{"compound": "RbCrUO6(OH)·H2O", "space_group": "P2_1/c", "method": "r2SCAN", "distance to the convex hull [meV/atom]": 0.0, "cohesive energy of the solid [eV/atom]": 4.90, "crystallographic density D_x [g cm⁻³]": 4.14, "energy of formation including the spin-orbit interaction [eV/atom]": -2.087}
{"compound": "PaSeBr2", "space_group": "P2_1/m", "method": "r²SCAN+rVV10", "electron effective mass m_e* along the b direction [m_e]": 5.1}
{"compound": "Am6CrSi2S14", "space_group": "P3", "method": "r2SCAN", "plasma energy ħω_p [eV]": 0.52, "Fermi-surface rms average of v_F [×10⁵ m/s]": 0.70, "figure of merit ρ_0λ [×10⁻¹⁶ Ω m²]": 166, "minimum plasma frequency [eV]": 0.22, "maximum plasma frequency [eV]": 0.85, "ρ × λ (best axis) [×10⁻¹⁶ Ω m²]": 75.0}
{"compound": "ZnPdNiZr", "space_group": "F-43m", "method": "r2SCAN", "elastic stiffness C11 [GPa]": 180, "elastic stiffness C12 [GPa]": 145, "elastic stiffness C44 [GPa]": 40.9}